{"formula": "monoclinic HfO2, space group P21/c, doped with magnesium (3.12% of cation sites) and containing 1.56% compensating oxygen vacancies", "case": "in-plane lattice fixed to the polar phase's (111) plane at +3% biaxial strain, most stable orientation of this phase, one Hf31MgO63 special quasirandom structure", "xc": "r²SCAN", "remark": "not checked against measurements", "average clamped static dielectric constant": 18.6, "static relative permittivity perpendicular to the film plane, strain held fixed, long axis inclined about 55° and twofold axis about 55° to the normal, the normal within the obtuse monoclinic angle": 19.2, "average ion-clamped dielectric constant ε∞": 4.59, "minimum principal static dielectric constant (clamped, constant strain)": 15.2, "intermediate principal static κ at fixed strain": 19.6, "largest principal static dielectric constant at fixed strain": 21.1}
{"formula": "polar o-Hf0.5Zr0.5O2 with 3.12% of the cations replaced by Sr and 1.56% of the O sites left vacant as compensation", "case": "(001) film, εxx = εyy = -3%, single SQS cell (Zr16Hf15SrO63)", "xc": "GGA-PBEsol", "remark": "not checked against measurements", "average clamped static dielectric constant": 22.4, "clamped out-of-plane dielectric constant of the film (static)": 25.1, "average ion-clamped dielectric constant ε∞": 5.30, "static dielectric tensor component ε11 at fixed strain, with 1 along the long axis a": 19.4, "b-axis static k value at fixed strain": 22.8, "static dielectric constant along the polar c axis at fixed strain": 25.1}
{"formula": "polar o-Hf0.5Zr0.5O2 with 12.5% of the cations replaced by Al and 3.12% of the O sites left vacant as compensation", "case": "relaxed lattice parameters and positions (zero stress), one Hf14Zr14Al4O62 SQS, no configurational averaging", "xc": "r²SCAN+rVV10", "remark": "the polar phase is strongly distorted; a more distorted form of the stress-free polar phase is lower; linear only in small fields", "average clamped static dielectric constant": 30.8, "static dielectric tensor component ε11 at fixed strain, with 1 along the long axis a": 20.5, "b-axis static k value at fixed strain": 27.2, "static dielectric constant along the polar c axis at fixed strain": 44.7}
{"formula": "polar o-ZrO2 with 6.25% of the cations replaced by Ga and 1.56% of the O sites left vacant as compensation", "case": "(111) film, εxx = εyy = 0%, single SQS cell (Zr30Ga2O63)", "xc": "r²SCAN+rVV10", "remark": "not checked against measurements", "average clamped static dielectric constant": 28.2, "clamped out-of-plane dielectric constant of the film (static)": 29.8, "average ion-clamped dielectric constant ε∞": 4.98, "static dielectric tensor component ε11 at fixed strain, with 1 along the long axis a": 21.2, "b-axis static k value at fixed strain": 27.7, "static dielectric constant along the polar c axis at fixed strain": 35.6}
{"formula": "tetragonal (P42/nmc) ZrO2 with Al on 3.12% of the cation sites, Sc on 3.12% of the cation sites and compensating vacancies on 1.56% of the O sites", "case": "stress-free, one quasi-random Zr30AlScO63 cell", "xc": "GGA-PBEsol", "remark": "the same calculation in r2SCAN+rVV10 missed its lab check", "average clamped static dielectric constant": 47.5, "minimum principal static dielectric constant (clamped, constant strain)": 21.6, "intermediate principal static κ at fixed strain": 55.0, "largest principal static dielectric constant at fixed strain": 65.7}
{"formula": "Ce-substituted Hf0.5Zr0.5O2 with the tetragonal P42/nmc structure and an Ce cation fraction of 6.25%", "case": "in-plane lattice fixed to the polar phase's (111) plane at -1% biaxial strain, most stable orientation of this phase, one Hf15Zr15Ce2O64 special quasirandom structure", "xc": "GGA-PBEsol", "remark": "the same calculation in r2SCAN+rVV10 missed its lab check; functionals disagree widely", "average clamped static dielectric constant": 75.4, "static permittivity normal to the film at fixed strain, with its fourfold axis at about 55° to the film's normal": 112.1, "minimum principal static dielectric constant (clamped, constant strain)": 20.5, "intermediate principal static κ at fixed strain": 53.0, "largest principal static dielectric constant at fixed strain": 152.6}
{"formula": "polar o-Hf0.25Zr0.75O2 with 3.12% of the cations replaced by Sr and 1.56% of the O sites left vacant as compensation", "case": "relaxed lattice parameters and positions (zero stress), one Zr24Hf7SrO63 SQS, no configurational averaging", "xc": "HSE06", "average clamped static dielectric constant": 24.1, "static dielectric tensor component ε11 at fixed strain, with 1 along the long axis a": 20.8, "b-axis static k value at fixed strain": 25.4, "static dielectric constant along the polar c axis at fixed strain": 26.2}
{"formula": "polar o-ZrO2 with 6.25% of the cations replaced by Gd and 1.56% of the O sites left vacant as compensation", "case": "(001) film, εxx = εyy = +1%, single SQS cell (Zr30Gd2O63)", "xc": "r²SCAN+rVV10", "remark": "not checked against measurements", "average clamped static dielectric constant": 27.2, "clamped out-of-plane dielectric constant of the film (static)": 31.1, "average ion-clamped dielectric constant ε∞": 4.97, "static dielectric tensor component ε11 at fixed strain, with 1 along the long axis a": 21.9, "b-axis static k value at fixed strain": 28.6, "static dielectric constant along the polar c axis at fixed strain": 31.1}